Computed values

Crystal	Space group	Theory	Remark	Largest local moment [μB]	μ_0M [T]	Magnitude of the spin polarisation of the Fermi-level density of states [%]
Zr₆In₄C₃H₂	P3m1, #156	r2SCAN meta-GGA	the magnetic order is undecided	0.05	0.02	7